MnFe<sub>2</sub>PdNi<sub>2</sub> (Cm, No. 8) by SevenNet-l3i5 (machine-learned potential) → lowest q = 0 optical phonon frequency ν<sub>opt</sub> (minus sign if imaginary) 88.64 cm^-1
rock-salt ZnO (Fm-3m), -0.5% biaxial strain in the (001) plane by r2SCAN+D3(BJ)-ATM → lowest q = 0 optical phonon frequency ν<sub>opt</sub> (minus sign if imaginary) 224.9 cm^-1
InS (R3m, No. 160) by r2SCAN+rVV10 → lowest q = 0 optical phonon frequency ν<sub>opt</sub> (minus sign if imaginary) 47.56 cm^-1
GeC (R-3m), on the lattice of SiC by DFT (LDA) → lowest q = 0 optical phonon frequency ν<sub>opt</sub> (minus sign if imaginary) 129.3 cm^-1